formula; symmetry; system; method; remark; result
amorphous oxide with a metal composition of In:Ga:Zn = 5:1:3; -; "In atom (bonded to 6 O; 3.67 Å from the defect) at interstitial H (charge -1; as H on metal; nearest metals In at 2.0 Å, In at 2.0 Å, Zn at 2.4 Å, Zn at 2.8 Å and In at 3.6 Å)"; r2SCAN meta-GGA; "such values missed their lab check, which had only other elements; a learned potential made the glass; usually not the lowest form at this charge"; "¹¹⁵In NQCC (C_Q) -62 MHz; ηQ 0.83"
clean m-HfO2(-111); -; reacted HCOOH (split into CHO2 (on Hf) and H (on O)), coverage 0.76 per nm²; r²SCAN on r²SCAN+rVV10 geometries; other products may be lower; vacuum level with the adsorbate relative to that of the adsorbate-free surface -0.31 eV
surface-bound CH3F on silicon-terminated CoSi2(111); -; -; optB88-vdW//rev-vdW-DF2; the same calculation in rev-vdW-DF2 missed its lab check on binding energies; "adsorption free energy in the harmonic approximation at 200 °C and 10 Pa 0.73 eV; adsorption free energy in the harmonic approximation at 300 °C and 10 Pa 0.91 eV; adsorption free energy in the harmonic approximation at 400 °C and 10 Pa 1.09 eV"
fluorinated α-Al2O3(0001), with 15.3 F per nm²; -; ligand transfer F* + Si(CH3)4 → CH3* + SiF(CH3)3, which hands CH3 to a top Al atom (originally bonded to 3 O and 3 F), 1.37 nm² cell; HSE06-D3(BJ)//r²SCAN+rVV10; "r2SCAN+rVV10 missed its lab check on barriers; a surface atom is also pulled from its site"; "forward activation barrier starting from the adsorbed reactant 3.50 eV; relative energy of the transition state, with the separated reactants as zero 3.13 eV; reverse barrier from the adsorbed products 1.41 eV; max_(i<j) (Ej − Ei) along the reaction path, including desorption 3.50 eV"
clean (100)-oriented TiN surface; -; intact adsorbed HfCl4, coverage 0.86 per nm²; r²SCAN on r²SCAN+rVV10 geometries; -; work function of the adsorbate-covered surface 3.64 eV
CH3I on the mixed aluminum/iridium-terminated IrAl (110) surface; -; -; optB88-vdW//rev-vdW-DF2; the same calculation in rev-vdW-DF2 missed its lab check; "E_ads (negative if bound) -0.90 eV; formation energy w.r.t. CH4(g) + HI(g) + H2(g) -0.26 eV"
OH-Si(111) (every atop Si site bearing one OH); -; etch step (*Si)3Si(OH) + HBr(g) → (*Si)3SiBr + H2O(g) (HBr replacing OH), 1.15 nm² cell; HSE06-D3(BJ)//r²SCAN+rVV10; "r2SCAN+rVV10 missed its lab check on barriers; a higher saddle may lie on the way; the saddle covers only a later part of the step"; "activation energy Ea referenced to the path's starting point 0.58 eV; transition-state energy minus the sum of the isolated reactant energies -0.08 eV"
a Ga dangling bond (backed by three N) near the interface of SiO2 on the polar faces of Al0.25Ga0.75N; -; 0.6 Å into the Al0.25Ga0.75N from interface 1, the metal face, (0001), of Al0.25Ga0.75N against SiO2, total charge +1, reaction: Ga-H + H on an anion → bare Ga + H2; HISS; "one path at one site in one model; the reactants have a lower arrangement; not checked against measurements"; initial-state energy relative to an isolated neutral dangling bond, gas-phase H2 and a hole at the valence-band maximum of Al0.25Ga0.75N -3.94 eV
single Cu adatom at a B-type step on Cu(111) with Ru in every other edge site; -; -; DFT (PBEsol); "the same calculation in r2SCAN+rVV10 missed its lab check on metal adatoms; the added element's arrangement is assumed"; atomic adsorption energy at the ascending step edge, relative to the free atom (negative if bound) -3.950 eV
the aqueous cleavage of the Y-O bond of Y(OH)F(H2O)-OY(OH)2(H2O) (a cluster model of Y2O3) by H3PO4; -; 3 further explicit waters, etchant at 1 mol/L, a path on which the metal first binds the new group; B3LYP-D4/C-PCM; "this method missed its lab check; the vibrations don't confirm a saddle; the metal has fewer neighbors than in many solids, so may react far more easily than its film; the metal may hold too few waters; ωB97M-V's barriers on metals are below measured ones; forms with a further bridge, which can be much lower, were left out"; Gibbs free energy increase at 25 °C between the two points that define the ωB97M-V barrier 26.5 kJ/mol
cyclo[CCHCHCHCH]* + * → cyclo[CCCHCHCH]* + H* on CoAl(110) (Al/Co-terminated); -; -; rev-vdW-DF2; -; "C-H bond length in the transition state (breaking bond) 1.50 Å; absolute value of the transition-state imaginary frequency, frozen slab 741 1/cm; net Bader charge of the adsorbate at the transition state -1.46 e; zero-point energy correction to the forward activation energy -0.14 eV"
isolated nickel adatom on Ru(0001) at full hydrogen coverage of the fcc hollows; -; -; r²SCAN+rVV10; -; "adatom–H bond length (shortest) at the lowest-barrier diffusion transition state 1.54 Å; elevation above the unadsorbed surface's outermost atom at the activated state of the easiest hop 0.94 Å; Bader partial charge at the lowest-barrier hop's transition state 0.30 e; magnitude of the adatom's Hirshfeld spin moment at the transition state of the lowest-barrier hop 0.65 μB"
amorphous oxide with a metal composition of In:Ga:Zn = 1:1:2; -; O atom (bonded to 2 In and 2 Zn at 2.03 to 2.20 Å), defect-free, quenched sample 4; HSE06 on r²SCAN geometries; "such values missed their lab check; a learned potential made the glass; the sign means little, as η is near 1"; ¹⁷O quadrupolar coupling constant C_Q -1.85 MHz
GaN (gallium nitride); -; Li substitutional on Ga, charge +1, spin 3/2, about Cs symmetry, nucleus: N with 3 Ga at 1.95 Å and 1 Li at 2.20 Å, with the most spin, mean of 3 alike; DD-PBE0 on HSE06 geometries; "a lower, rearranged state exists; the ground state is unsure"; "a_iso(¹⁴N) 6.82 MHz; nitrogen-14 anisotropic hyperfine parameter (A∥ − a)/2 10.0 MHz; ¹⁴N quadrupole coupling constant e²qQ/h 3.42 MHz; spin density integrated over the atom's Voronoi cell 0.656 electrons"
amorphous In-Ga-Zn oxide (In:Ga:Zn = 1:4:1); -; "O atom (bonded to 1 In and 2 Ga; 1.68 Å from the defect) at interstitial H (charge -1; as a hydroxyl; nearest metals Ga at 2.4 Å, Ga at 2.5 Å, In at 2.6 Å, Ga at 2.7 Å and In at 2.9 Å)"; LAK on r²SCAN geometries; "such values missed their lab check; a learned potential made the glass; metals trap two of the electrons, and in HSE06 such forms are almost never as stable as charge +1; includes a lasting rearrangement of the glass"; ¹⁷O quadrupolar coupling constant C_Q 5.10 MHz
gaseous WBr5; -; name: tungsten pentabromide; binary-encounter-Bethe (BEB) theory on Hartree-Fock orbitals with an ωB97M-V threshold; "not checked against measurements; its ionization threshold is unsure; Hartree-Fock's electronic state may differ from DFT's"; "total electron impact ionisation cross-section at 70 eV 23.1 Å²; total electron impact ionisation cross-section at 100 eV 21.8 Å²; total electron impact ionisation cross-section at 200 eV 16.5 Å²; total electron impact ionisation cross-section at 500 eV 9.35 Å²; total electron impact ionisation cross-section at 1000 eV 5.58 Å²"
clean NiSi(010) slab (Miller indices referred to the Pnma cell with b shortest); -; "surface Ni atom (bonded to H and 5 Si, and to Si of the adsorbate; 0.2 Å above the adsorbate-free surface's top heavy atom) beside intact adsorbed SiH2(NMe2)2, coverage 0.89 per nm²"; r²SCAN on r²SCAN+rVV10 geometries; "the thin slab distorts; the surface is metastable, as it has a lower form"; "net Bader charge of the nickel atom in the ground state -0.17 e; Bader charge of Ni with the core hole (hole charge included) 0.14 e"
amorphous ternary oxide containing gallium and zinc in a mole ratio of 1 to 2; -; "O atom (bonded to 1 Ga and 3 Zn; 2.65 Å from the defect) at an O vacancy holding one H (charge +1; as H on metal; the missing O was bonded to 2 Ga and 1 Zn; nearest metals Ga at 1.7 Å, Zn at 2.9 Å, Ga at 3.0 Å, Zn at 3.4 Å and Zn at 3.4 Å)"; r2SCAN meta-GGA; "such values missed their lab check; a learned potential made the glass"; "¹⁷O quadrupolar coupling constant C_Q 2.33 MHz; ηQ 0.88"
ZnInGaO4 (indium gallium zinc oxide); R3m, rhombohedral; Ca substitutional on In, ordered model, charge -1, no free-carrier scattering, 1e20 defects/cm³; r²SCAN + T-matrix and Boltzmann transport; "this method missed its lab check on dopants that give free carriers; the real, disordered material conducts heat much less well"; "average inverse relaxation time for phonon-defect scattering at 0.5 THz (mass term only) 0.0064 ns⁻¹; average inverse relaxation time for phonon-defect scattering at 1 THz (mass term only) 0.093 ns⁻¹; average inverse relaxation time for phonon-defect scattering at 1.5 THz (mass term only) 0.48 ns⁻¹; average inverse relaxation time for phonon-defect scattering at 2 THz (mass term only) 1.1 ns⁻¹; average inverse relaxation time for phonon-defect scattering at 3 THz (mass term only) 11 ns⁻¹; average inverse relaxation time for phonon-defect scattering at 4 THz (mass term only) 19 ns⁻¹"
wurtzite GaN co-doped with Mg (8.33% of cation sites) and Ti (8.33% of cation sites); -; (0001) film at 0% biaxial strain, one quasi-random Ga40Mg4Ti4N48 cell, single domain; r²SCAN+rVV10; not checked against measurements; "elastic stiffness C11 332 GPa; elastic stiffness C12 136 GPa; elastic stiffness C13 105 GPa; elastic stiffness C33 341 GPa; elastic stiffness C44 88 GPa"
oxidation of the silicon model compound Si(SiH3)2F–H at the Si–H bond with HO2⁻ in water; -; 3 further explicit waters, etchant at 1 mol/L, multistep oxidation; r²SCAN-D4/SMD//B3LYP-D4; this method missed its lab check; "ΔG(separated reactants → reactant complex) at 25 °C 11.0 kJ/mol; ΔG of the adduct intermediate with respect to the separate reactants at 25 °C -25.3 kJ/mol; Gibbs free energy of TS2 (H–O formation, Si–H and O–O cleavage, H transfer) relative to the separated reactants at 25 °C -12.3 kJ/mol; G_rel of the product complex (25 °C, reference: infinitely separated reactants) -451.0 kJ/mol"
hydroxylated ZrO2(-111) in the monoclinic phase, with 4.5 bridging OH/nm²; -; inhibitor layer of aniline (bound by aniline + OH* → C6H6N* + H2O), 1.33 nm² cell; HSE06-D3(BJ)//r²SCAN+rVV10; r2SCAN+rVV10 missed its lab check on layers' densities and losses; "ΔE per molecule added, θ = 0 → 0.8 nm⁻² -0.19 eV; ΔE per molecule added, θ = 0.8 → 1.5 nm⁻² -0.31 eV; ΔE per molecule added, θ = 1.5 → 2.3 nm⁻² -0.27 eV; ΔE per molecule added, θ = 2.3 → 3 nm⁻² 0.39 eV"
V_O+NH near the interface of amorphous Al2O3 on amorphous In3GaZn2O8; -; 0.4 Å into the amorphous In3GaZn2O8 from interface 1; HISS; "one site in one model; a metastable level in HSE06; the same calculation in HSE06 missed its lab check"; (+1/0) charge transition level above the VBM of amorphous In3GaZn2O8 1.39 eV
Ni on W's site in free-standing monolayer 2H-WS2; -; -; HSE06 hybrid DFT; such values missed their lab check; "(-1/-2) defect level above the top of the valence band 2.57 eV; (-1/-2) defect level below the bottom of the conduction band -0.21 eV; vacuum-referenced (-1/-2) charge transition level -3.54 eV"